Calculated properties

According to DFT (r2SCAN), ReEuBa2O6 [I4/m] has an Im ε_inter at ħω = 0.5 eV of 22, an Im ε_inter at ħω = 0.75 eV of 14, an Im ε_inter at ħω = 1 eV of 1.4, an Im ε_inter at ħω = 1.25 eV of 0.01, an Im ε_inter at ħω = 1.5 eV of 0.00 and an Im ε_inter at ħω = 2 eV of 0.00.